Computed values

crystal & space group & system & method & remark & result \\
\hline
2H-AlN & - & Si_Al–V_N complex, total magnetic moment 1 μB for q = +1 and 0 μB for q = 0 & HISS & such barriers missed their lab check, and real ones can be far lower & classical thermal barrier for electron capture from the 1D configuration-coordinate model, starting charge state +1 0.80 eV; non-radiative electron-capture barrier by Marcus theory, starting from charge state +1 0.65 eV \\
4H-SiC & P63mc & C on Si's site next to Mg on Si's site, on the quasi-cubic site of Si and the quasi-cubic site of Si, net spin 1 μB at charge -1 and 0 μB at charge -2 & HSE06 & such barriers missed their lab check, and real ones can be far lower & classical thermal barrier for electron capture from the 1D configuration-coordinate model, starting charge state -1 0.69 eV; non-radiative electron-capture barrier by Marcus theory, starting from charge state -1 0.83 eV; activation barrier for capture of a hole at charge -2, Marcus model 0.70 eV \\
beta-Ga₂O₃ & C2/m, no. 12 & Sb_Ga, Ga site with O coordination number 6 and average bond distance 2.00 Å, supercell moment 1 μB for charge +1, 0 μB for charge 0 & HSE06 & one charge is never the lowest (negative U); such barriers missed their lab check, and real ones can be far lower & classical thermal barrier for electron capture from the 1D configuration-coordinate model, starting charge state +1 0.01 eV; non-radiative electron-capture barrier by Marcus theory, starting from charge state +1 0.01 eV \\
ZrHfO₄ & Pc, no. 7 & Si_Hf–V_O complex, at an O site coordinated by 2 Hf and 1 Zr (mean distance 2.11 Å), magnetic moment 1 μB in charge state +1 and 0 μB in charge state 0, metastable configuration in charge state +1 & HISS & it has rearranged away from the named sites; one charge is never the lowest (negative U); such barriers missed their lab check, and real ones can be far lower & classical thermal barrier for electron capture from the 1D configuration-coordinate model, starting charge state +1 0.40 eV; non-radiative electron-capture barrier by Marcus theory, starting from charge state +1 0.35 eV \\
periclase (MgO) & - & vanadium at the Mg position, total magnetic moment 0 μB for q = +3 and 1 μB for q = +2 & DD-r2SCAN & the carrier changes its orbital on the way; such barriers missed their lab check, and real ones can be far lower & E_b,p (classical, CC diagram, q = +2 before capture) 0.02 eV; activation barrier for capture of a hole at charge +2, Marcus model 0.02 eV \\
Si-I & - & Bi_Si–C_Si complex, total magnetic moment 0 μB for q = +1 and 1 μB for q = 0 & DD-r2SCAN & from an extrapolated curve; such barriers missed their lab check, and real ones can be far lower & classical thermal barrier for electron capture from the 1D configuration-coordinate model, starting charge state +1 0.21 eV; E_b,p (classical, CC diagram, q = 0 before capture) 0.07 eV \\
wurtzite ZnO & P6₃mc, no. 186 & N_O–V_Zn complex, total spin moment of 0 μB in the +3 charge state and 1 μB in the +2 charge state, with a metastable structure in the +2 charge state & HSE06 & it has rearranged away from the named sites; the same atoms are lower as another defect; one charge is never the lowest (negative U); from an extrapolated curve; such barriers missed their lab check, and real ones can be far lower & classical thermal barrier for electron capture from the 1D configuration-coordinate model, starting charge state +3 0.01 eV; non-radiative electron-capture barrier by Marcus theory, starting from charge state +3 0.01 eV; activation barrier for capture of a hole at charge +2, Marcus model 0.00 eV \\
monoclinic ZrO₂ & P2₁/c, no. 14 & Se_O, O site with Zr coordination number 3 and average bond distance 2.09 Å, supercell moment 0 μB for charge 0, 1 μB for charge -1 & r2SCAN & one charge would lose its carrier to a band; from an extrapolated curve; such barriers missed their lab check, and real ones can be far lower & classical thermal barrier for electron capture from the 1D configuration-coordinate model, starting charge state 0 0.14 eV; non-radiative electron-capture barrier by Marcus theory, starting from charge state 0 0.15 eV \\
tetragonal TiSrO₃ & I4/mcm, no. 140 & Zn_Ti, total magnetic moment 0 μB for q = 0 and 1 μB for q = -1 & DD-r2SCAN & one charge is never the lowest (negative U); one vibration describes it poorly; depends on the cell's size; may include a distortion of the host itself; such barriers missed their lab check, and real ones can be far lower & E_b,p (classical, CC diagram, q = -1 before capture) 0.41 eV \\
zinc-blende ZnS & F-43m & P on S's site, net spin 1 μB at charge 0 and 0 μB at charge -1 & r2SCAN & such barriers missed their lab check, and real ones can be far lower & classical thermal barrier for electron capture from the 1D configuration-coordinate model, starting charge state 0 2.03 eV \\
low quartz (SiO₂) & - & B_Si–Ge_Si complex, total spin moment of 2 μB in the +1 charge state and 1 μB in the 0 charge state, with a metastable structure in the 0 charge state & HSE06 & the carrier changes its orbital on the way; such barriers missed their lab check, and real ones can be far lower & E_b,p (classical, CC diagram, q = 0 before capture) 0.13 eV \\
beta-Si₃N₄ & P6₃/m, no. 176 & Hf_Si–V_N complex, N site, CN = 3 (Si), d_avg = 1.74 Å, M = 0 μB (q = -1), 1 μB (q = -2), metastable at q = -1 & r2SCAN & such barriers missed their lab check, and real ones can be far lower & classical thermal barrier for electron capture from the 1D configuration-coordinate model, starting charge state -1 0.08 eV; non-radiative electron-capture barrier by Marcus theory, starting from charge state -1 0.07 eV \\
ZnGaInO₄ & P2/m, no. 10 & Hf_In–V_Ga complex, cation-ordered model, 6-fold O-coordinated In site, mean neighbour distance 2.19 Å, spin moment 1 μB at charge +1 and 2 μB at charge 0, higher-energy local minimum at charge +1 & HISS & may be a broken-symmetry spin state; one charge is never the lowest (negative U); the carrier changes its orbital on the way; from an extrapolated curve; such barriers missed their lab check, and real ones can be far lower & E_b,p (classical, CC diagram, q = 0 before capture) 0.02 eV \\
bixbyite In₂O₃ & - & Ga_In–V_In complex, In sites: CN = 6 to O, d_avg = 2.19 Å, and CN = 6 to O, d_avg = 2.19 Å, M = 3 μB (q = +2), 2 μB (q = +1) & r2SCAN & the same atoms are lower as another defect; the carrier changes its orbital on the way; such barriers missed their lab check, and real ones can be far lower & classical thermal barrier for electron capture from the 1D configuration-coordinate model, starting charge state +2 1.69 eV \\
hexagonal La₂O₃ & - & Ni_La, total spin moment of 2 μB in the -1 charge state and 1 μB in the -2 charge state, with a metastable structure in the -2 charge state & DD-r2SCAN & it has rearranged away from the named sites; one vibration describes it poorly; such barriers missed their lab check, and real ones can be far lower & classical thermal barrier for electron capture from the 1D configuration-coordinate model, starting charge state -1 0.00 eV; non-radiative electron-capture barrier by Marcus theory, starting from charge state -1 0.00 eV \\
rutile SnO₂ & - & Os_Sn, total spin moment of 2 μB in the +2 charge state and 3 μB in the +1 charge state, with a metastable structure in the +2 charge state & DD-r2SCAN & such barriers missed their lab check, and real ones can be far lower & classical thermal barrier for electron capture from the 1D configuration-coordinate model, starting charge state +2 0.97 eV; non-radiative electron-capture barrier by Marcus theory, starting from charge state +2 1.18 eV; activation barrier for capture of a hole at charge +1, Marcus model 0.01 eV \\